DFT results

crystal & space group & system & functional & remark & result \\
\hline
CoSiTi & P$\bar{6}$2m & $\mathrm{Cd_{Co}}$, sublattice concentration 1/9 & HSE06 hybrid DFT & - & N(E) within ~0.4 eV of E$_{F}$ 0.315 states/eV per atom \\
TiW₂MoAl₁₂ & No. 25 & - & r²SCAN-L & - & N(E) within ~0.4 eV of E$_{F}$ 0.395 states/eV per atom \\
C$_{3}$N$_{4}$Ti$_{2}$W$_{5}$ & P3m1 & $\mathrm{P_{N}}$ (site 2 of 4), 25% P doping & vdW-DF-cx & - & N(E) within ~0.4 eV of E$_{F}$ 0.376 states/eV per atom \\
In$_{2}$NiPd$_{9}$ & P4/mmm & $\mathrm{Ag_{Pd}}$ (site 3 of 4), sublattice concentration 1/18 & DFT (PBEsol) & - & N(E) within ~0.4 eV of E$_{F}$ 1.019 states/eV per atom \\
Cu5Ge & R32 & Ga substituting for Ge, 1 in 4 & revTPSS & - & N(E) within ~0.4 eV of E$_{F}$ 0.281 states/eV per atom \\
LaPt$_{4}$Zn & F$\bar{4}$3m & - & r²SCAN+rVV10 & - & N(E) within ~0.4 eV of E$_{F}$ 0.371 states/eV per atom \\
PdCu6 & R-3m & Pt substituting for Cu (site 3 of 3), 1 in 24 & DFT (PBEsol) & - & N(E) within ~0.4 eV of E$_{F}$ 0.324 states/eV per atom \\
Rh5Co8Ni3 & P3m1 & - & DFT (PBEsol) & - & N(E) within ~0.4 eV of E$_{F}$ 1.177 states/eV per atom; spin polarisation in the vicinity of the Fermi level -28.21 %; maximum local spin moment 1.855 Bohr magnetons \\
FeCoSi & Pnma & Ir substituting for Co, 12.5% Ir & r2SCAN meta-GGA & - & N(E) within ~0.4 eV of E$_{F}$ 0.614 states/eV per atom; spin polarisation in the vicinity of the Fermi level -43.75 %; M$_{tot}$ per cell 26.1 Bohr magnetons; maximum local spin moment 2.745 Bohr magnetons \\
Co$_{7}$Ge & Pmm2 & - & r2SCAN meta-GGA & - & N(E) within ~0.4 eV of E$_{F}$ 0.804 states/eV per atom; spin polarisation in the vicinity of the Fermi level -63.61 %; maximum local spin moment 1.911 Bohr magnetons \\
CrMnFeNi5 & Immm & - & TM & doubtful & N(E) within ~0.4 eV of E$_{F}$ 0.721 states/eV per atom; spin polarisation in the vicinity of the Fermi level -36.99 %; maximum local spin moment 3.044 Bohr magnetons \\
ScHfMo4 & F-43m & Nb substituting for Mo, 1 in 16 & DFT (PBEsol) & - & N(E) within ~0.4 eV of E$_{F}$ 0.857 states/eV per atom \\
Ag$_{14}$GaGe & Amm2 & - & SCAN+rVV10 & - & N(E) within ~0.4 eV of E$_{F}$ 0.277 states/eV per atom \\
CaPtSb & Pnma & - & revTPSS & - & N(E) within ~0.4 eV of E$_{F}$ 0.397 states/eV per atom \\
BCHf & P$\bar{6}$m2 & - & mBEEF & - & N(E) within ~0.4 eV of E$_{F}$ 0.316 states/eV per atom \\
AlScZr$_{2}$ & P4/mmm & $\mathrm{Hf_{Zr}}$, 25% Hf doping & HSE06 hybrid DFT & - & N(E) within ~0.4 eV of E$_{F}$ 0.847 states/eV per atom \\
Ca$_{3}$Mg$_{7}$Zn$_{2}$ & R$\bar{3}$m & - & DFT (PBEsol) & - & N(E) within ~0.4 eV of E$_{F}$ 0.603 states/eV per atom \\
Pt$_{2}$Si$_{3}$ & P6$_{3}$/mmc & - & HISS & - & N(E) within ~0.4 eV of E$_{F}$ 0.195 states/eV per atom \\
Fe$_{2}$GaSi & P4/mmm & $\mathrm{Al_{Fe}}$, sublattice concentration 1/16 & DFT (PBEsol) & - & N(E) within ~0.4 eV of E$_{F}$ 0.772 states/eV per atom; maximum local spin moment 0.000 Bohr magnetons \\
As$_{3}$Ir$_{4}$La$_{2}$Mn & P$\bar{4}$m2 & $\mathrm{Ge_{As}}$ (4-fold site), sublattice concentration 1/9 & r2SCAN meta-GGA & not the ground state & N(E) within ~0.4 eV of E$_{F}$ 0.477 states/eV per atom; spin polarisation in the vicinity of the Fermi level -11.73 %; M$_{tot}$ per cell 12.23 Bohr magnetons; maximum local spin moment 3.854 Bohr magnetons \\
Ag$_{2}$MgZn & Fm$\bar{3}$m & $\mathrm{Ga_{Mg}}$, sublattice concentration 1/8 & DFT-LDA & - & N(E) within ~0.4 eV of E$_{F}$ 0.260 states/eV per atom \\
Sc4Pt3Ag & R-3m & Ti substituting for Sc (8-fold site), 1 in 16 & DFT (PBEsol) & - & N(E) within ~0.4 eV of E$_{F}$ 0.740 states/eV per atom \\
Ba$_{2}$Bi$_{5}$Ga & I4mm & $\mathrm{Sn_{Bi}}$ (12-fold site), sublattice concentration 1/20 & HSE06 hybrid DFT & doubtful & N(E) within ~0.4 eV of E$_{F}$ 0.397 states/eV per atom \\
Al$_{7}$Ni$_{2}$Ru$_{5}$ & P4/mmm & $\mathrm{Co_{Ru}}$ (next to 8 Al, 2 Ni and 4 Ru), 20% Co doping & BEEF-vdW & - & N(E) within ~0.4 eV of E$_{F}$ 0.602 states/eV per atom; spin polarisation in the vicinity of the Fermi level 2.41 %; M$_{tot}$ per cell 0.359 Bohr magnetons; maximum local spin moment 0.471 Bohr magnetons \\
Nb$_{2}$O$_{7}$Sr$_{3}$ & I4/mmm & - & r2SCAN meta-GGA & - & N(E) within ~0.4 eV of E$_{F}$ 0.231 states/eV per atom \\
CaN$_{4}$Zr$_{3}$ & P6$_{3}$/mmc & $\mathrm{V_{N}}$ (q = 0) (next to 6 Zr), supercell size: 48 atoms & HSEsol & - & N(E) within ~0.4 eV of E$_{F}$ 0.222 states/eV per atom \\
AsBaPPd$_{2}$ & I4/mmm & - & DFT (PBEsol) & - & N(E) within ~0.4 eV of E$_{F}$ 0.434 states/eV per atom \\
NbS$_{7}$SeW$_{3}$ & Cm & $\mathrm{Cl_{S}}$ (site 4 of 7), sublattice concentration 1/14 & GFN1-xTB (tight binding) & - & N(E) within ~0.4 eV of E$_{F}$ 0.356 states/eV per atom \\
Mo$_{3}$Si$_{4}$Zr$_{2}$ & P2$_{1}$/c & $\mathrm{Ar_{i}}$ (q = 0), supercell size: 36 atoms & MGGAC & - & N(E) within ~0.4 eV of E$_{F}$ 0.508 states/eV per atom \\
Ca2PtAu & Fm-3m & neutral N interstitial, 32-atom cell & HSE06 hybrid DFT & - & N(E) within ~0.4 eV of E$_{F}$ 0.330 states/eV per atom \\
AlIn$_{3}$La$_{2}$ & Fmmm & - & HSE06 hybrid DFT & - & N(E) within ~0.4 eV of E$_{F}$ 0.427 states/eV per atom \\
Co$_{5}$IrNi & I4mm & $\mathrm{In_{Ir}}$, sublattice concentration 1/5 & r2SCAN meta-GGA & - & N(E) within ~0.4 eV of E$_{F}$ 0.893 states/eV per atom; spin polarisation in the vicinity of the Fermi level -57.26 %; maximum local spin moment 2.017 Bohr magnetons \\